Q: What does PBEsol give for a neutral Zn vacancy (site 3 of 5) in MgCd2Zn5O8 in P3m1 (48-atom cell) (remark: doubtful: the moment doesn't fit the electron count, so bands are partly filled on this k-mesh)?
A: The calculated E_LUMO − E_HOMO is 0.000 eV.